Computed values

compound	system	method	remark	O 1s BE shift (reference: mean peak position inside the amorphous InGa3Zn2O8, defect absent) [eV]
HfO2 on InGa3Zn2O8 (both amorphous)	O atom (bonded to 1 H at 0.97 Å and 1 In at 2.09 Å with an angle of 106°; bonded to the added H; 2.6 Å into the amorphous InGa3Zn2O8 from the interface) at a Ga vacancy with added 3 H (charge 0; 2.5 Å into the amorphous InGa3Zn2O8 from the interface) in a stack	r2SCAN ΔSCF on HSE06 geometries	atoms' shifts narrowly missed their lab check; one small model of the interface	0.31